Calculated properties

formula & symmetry & case & method & result \\
\hline
yttrium indium oxide Y$_{6}$In$_{3}$O$_{2}$ & I4/mmm, #139 & - & r2SCAN & ρ(300 K) for 8 nm × 8 nm wire (r2SCAN, SOC-corrected where applicable) 73.8 μΩ-cm; electron Drude lifetime τ$_{D}$ at room temperature from r2SCAN, with spin–orbit correction if any 17.7 fs; ρ$_{ph}$(77 K) from Ziman's formula (r2SCAN, with any SOC correction) 13.29 μΩ-cm; r2SCAN plasma energy including any spin-orbit correction 1.92 eV; d ln ρ$_{e}$-ph/dT at room temperature (r2SCAN, SOC-corrected where applicable) 0.361 % per K; resistivity along the most resistive direction divided by that along the least resistive (r²SCAN, any spin-orbit correction included) 10.65 \\
gold tantalum oxide Au$_{2}$Ta$_{4}$O$_{11}$ & Cc, #9 & - & r2SCAN & modulus of rigidity 57 GPa; modulus of elasticity in tension 152 GPa \\
La$_{2}$ZnSnBi$_{3}$ intermetallic & P$\bar{4}$m2, #115 & - & PBEsol & calculated energy band gap 0.0 eV \\
Cu4Se5S & Pmmn & (100) surface & r2SCAN & specific surface energy 0.3 J/m2 \\
Na4Sr2TiAs4 & Cmc21 & - & MPB, on r²SCAN with the gap of HSE06 & shortest wavelength with anomalous dispersion in a waveguide 1016 nm \\
ScPtSi & Pnma & - & r2SCAN & volumetric mass density 8.95 g/cc; energy relative to competing phases -56 meV/atom; E$_{coh}$ per atom 6.06 eV/atom; Fermi-level density of states 0.36 per eV per atom \\
Ag$_{2}$BeS$_{4}$Si & I$\bar{4}$, #82 & gap: G0W0, wavelength: 248, thickness: 500 & r²SCAN+rVV10 with independent particles and G0W0's gap, at long wavelengths & independent-particle refractive index in the long-wavelength limit 2.37; long-wavelength birefringence in the independent-particle approximation 0.079 \\
stannite CuZn2GaSe4 & I-42m & - & r2SCAN & atomic volume 22 Å3/atom \\
magnesium niobium oxide Mg$_{3}$Nb$_{2}$O$_{8}$ & C2/c, #15 & temperature: 300 & HSE06 & component of the lattice thermal conductivity tensor along c at room temperature (DFT-HSE06, BTE) 6.25 W/(m·K) \\
HfIr3 & Pm-3m & - & G0W0@r²SCAN & hot-electron lifetime at 2 eV (G0W0) 7.7 fs; inelastic mean free path (IMFP) of 2 eV electrons from G₀W₀ 3.3 nm; inelastic mean free path (IMFP) of 5 eV electrons from G₀W₀ 2.6 nm; G0W0 hole lifetime at 2 eV 4.7 fs; hole IMFP at 2 eV (G0W0) 1.8 nm \\
Br$_{9}$Nb$_{2}$S$_{4}$Tl$_{5}$ & Immm, #71 & (110) face & r²SCAN+rVV10 & ionization potential (IP) 5.3 eV \\
Ge$_{2}$Mg$_{2}$PSb$_{3}$ & C2, #5 & - & r2SCAN & E$_{form}$ -0.2 eV/atom \\